Simulation summary

Crystal & Case & Functional & Remark & Result \\
\hline
Si-I & pair made of a single vacancy and an interstitial Li atom, net spin 2 μB at charge -1 and 1 μB at charge -2 & HISS & the spin is unsure; such values missed their lab check & spectral width of the emission at T = 0 K (h⁺ capture, initial q = -2) 0.16 eV \\
cyclo[CH2CH2CH2CHCH] adsorbed on Si-terminated ZrSi2(021) (axes c < a < b) & - & r²SCAN+rVV10//rev-vdW-DF2 & the same calculation in rev-vdW-DF2 missed its lab check & binding energy to the surface (negative if bound) -1.50 eV; formation energy referenced to gas-phase CH$_{4}$ and H$_{2}$ 3.93 eV \\
SiGe:Al (F-43m, [Al] = 1.5×10²¹ cm⁻³, 6.25% of the Ge sublattice) & ordered alloy, periodic array of neutral dopants, at the undoped r2SCAN lattice, no spin-orbit coupling & r2SCAN & the same calculation in HSE06 missed its lab check & calculated energy gap change due to doping, between the band edges of host character -0.073 eV \\
TiN(100) (clean surface) & tricarbonyl(2,3-dimethylbutadiene)ruthenium adsorbed on a full inhibitor layer of acetylacetone (enol) (bound by Hacac → C5H7O2* + ½ H2; 3.4 per nm²), 1.78 nm² cell & r²SCAN+rVV10 & its electronic state is in doubt & nearest-neighbor distance from the molecule's O to inhibitor H 2.58 Å; Ru height of the precursor above the pristine layer's top heavy atom 3.7 Å; q$_{Bader}$ of the adsorbed molecule -0.01 e \\
AlN(0001), with three F for every four top Al atoms & etch step *AlF + *N + HF(g) + H2O(g) → *AlF-F + *N-H + H2O(g) (HF splitting its H-F bond over AlF and N, with H2O as the proton's relay), at a site with one N that starts bonded to Al at 1.91, Al at 1.93, Al at 1.94 and Al at 1.95 Å, 1.00 nm² cell & r²SCAN+rVV10 & not checked against measurements; other bonds change too; the polar slab has an unscreened field & E(separated products) − E(separated reactants) at the best site found -1.15 eV \\
hydroxylated β-Ga2O3(010), with 5.8 terminal OH and 5.8 bridging OH per nm² & reaction O-H* + Hf(NMe2)4 → O-Hf(NMe2)3* + HNMe2 (first ligand exchange), 1.37 nm² cell & r²SCAN+rVV10 & other bonds change too & transition-state interatomic distance of the H–N bond made in the reaction 1.56 Å; transition-state interatomic distance of the Hf–O bond made in the reaction 2.25 Å; TS bond length of the O–H bond that is cleaved 1.06 Å; TS bond length of the Hf–N bond that is cleaved 2.23 Å; lower-bound estimate of the transition structure's imaginary frequency 192 cm⁻¹ \\
amorphous Si3N4 with 4.3 NH2 and 4.3 NH per nm² & reaction [C5H7O2]* + RuCpEt(CO)2 → [C5H7O2]Ru(C5H5)Et(CO)* + CO (RuCpEt(CO)2 = dicarbonyl(cyclopentadienyl)(ethyl)ruthenium) at a full inhibitor layer of acetylacetone (enol) (bound by Hacac + NH2* → C5H7O2* + NH3; 3.4 per nm²), less one molecule per cell,, 1.16 nm² cell & HSE06-D3(BJ)//r²SCAN+rVV10 & not checked against measurements; an unconfirmed saddle; its edge-sharing tetrahedra may be unusually reactive; one patch of a glass that a learned potential made; the slab has a lower form & E$_{TS}$ − E(separated reactants) 1.61 eV; reaction barrier from the adsorbed state 2.40 eV \\
amorphous SiO2 with 4.1 OH per nm² & reaction PhPO3H2 → C6H6O3P* + H* (by O-H scission, opening one of the surface's Si-O bonds; PhPO3H2 = phenylphosphonic acid), 1.45 nm² cell, gas at 10 Pa & transition-state theory on HSE06-D3(BJ)//r²SCAN+rVV10 & r2SCAN+rVV10 missed its lab check on sticking probabilities; one patch of a glass that a learned potential made; the product can fall back, so it assumes a further step that takes 1 s; the slab has a lower form; with estimated vibrations & log10 of the site-normalized net reaction rate in s⁻¹ at 150 °C, with competing channels neglected -6.0; log10 of the site-normalized net reaction rate in s⁻¹ at 250 °C, with competing channels neglected -5.0; log10 of the site-normalized net reaction rate in s⁻¹ at 350 °C, with competing channels neglected -5.7; log10 of the site-normalized net reaction rate in s⁻¹ at 450 °C, with competing channels neglected -7.1 \\